Calculated properties

[transition-state theory on rev-vdW-DF2//r2SCAN+rVV10] otherwise clean Si(001)-2×1, reaction PH* → P* + H* (decomposition of an adsorbed fragment; the group's H moves to a surface Si atom that is two bonds from its site) bridging the two atoms of one dimer (Si and Si), 2.36 nm² cell (remark: r2SCAN+rVV10 missed its lab check on barriers; the path was followed in a higher electronic state): log10 of the rate constant of crossing the barrier in s⁻¹ (400 °C) = 6.9, log10 of the rate constant of crossing the barrier in s⁻¹ (600 °C) = 8.3, log10 of the rate constant of crossing the barrier in s⁻¹ (800 °C) = 9.1, log10 of the rate constant of crossing the barrier in s⁻¹ (1000 °C) = 9.7
[transition-state theory on r2SCAN+rVV10] hydroxylated (101) surface of α-cristobalite SiO2, 4.9 OH nm⁻², all single silanols, reaction O-SiHCl2* + NH3 → O-SiHCl(NH2)* + HCl (co-reactant's ligand exchange; following O-H* + SiHCl3 → O-SiHCl2* + HCl; the grafted Si is bonded to one O of the surface), 1.63 nm² cell (remark: this method missed its lab check on barriers; the products lie above the transition state): log10 of the rate constant of crossing the barrier in s⁻¹ (from the adsorbed state, 300 °C) = 7.9, log10 of the rate constant of crossing the barrier in s⁻¹ (from the adsorbed state, 400 °C) = 8.6
[transition-state theory on rev-vdW-DF2//r2SCAN+rVV10] bare silicon (001) wafer surface, 2×1 reconstructed, reaction SiHCl3(g) → SiCl3* + H* (dissociative adsorption) at neighbouring atoms of two dimers in one row (bare Ge and bare Ge), 2.36 nm² cell (remark: r2SCAN+rVV10 missed its lab check on barriers; a state with two lone dangling bonds may have a lower, spin-polarized form): log10 of the rate constant of crossing the barrier in s⁻¹ (from the adsorbed state, 800 °C) = 9.9, log10 of the rate constant of crossing the barrier in s⁻¹ (from the adsorbed state, 1000 °C) = 10.2